Computed values

Compound  Space group  System  Functional  Average outward movement of the atoms coordinating the defect site [angstrom]  max. displacement of host atoms [angstrom]
Nb3CN2  R32, rhombohedral  neutral vacancy on the C sublattice, 24-atom host supercell  LDA  0.016  0.022
HfZr2CN2  P3m1, trigonal  neutral vacancy on the Zr sublattice (next to 3 C and 3 N), 24-atom host supercell  r2SCAN  0.103  0.137
Sn9Si  Cm, monoclinic  neutral vacancy on the Sn sublattice (site 5 of 9), 30-atom host supercell  PBEsol  -0.636  0.720
Al2PAs  Cm, monoclinic  neutral vacancy on the As sublattice, -3.6% biaxial strain in the (11-20) plane (cubic {110}), 36-atom supercell  PBEsol  -0.357  0.545
Co2GeSi  P21, monoclinic  neutral Si antisite on the Co site (next to 6 Co, 3 Ge and 4 Si), 32-atom host supercell  PBEsol  0.016  0.198
Ti2CN  R-3m  neutral N vacancy, 28-atom cell  r2SCAN  0.082  0.086
MgZn3O4  I-42m, tetragonal  neutral Mg antisite on the Zn site (site 1 of 2), (001)-oriented, in-plane biaxial strain of +2.4%, supercell size 32 atoms  PBEsol  -0.010  0.013
CaCo2P2  I4/mmm  neutral P vacancy, 25-atom cell  PBE  0.116  0.134
hexagonal diamond Si  -  neutral Si vacancy, 36-atom host supercell  PBEsol  -0.216  0.349
K2WO4  C2/m  neutral K vacancy (site 2 of 2), 28-atom cell  r2SCAN  0.085  0.265
HfVO4  Cmmm, orthorhombic  neutral Hf antisite on the vanadium site, 24-atom host supercell  PBE  0.102  0.112
TiMoN2  C2/m, monoclinic  neutral vacancy on the Mo sublattice (site 3 of 3), 32-atom host supercell  PBEsol  0.047  0.160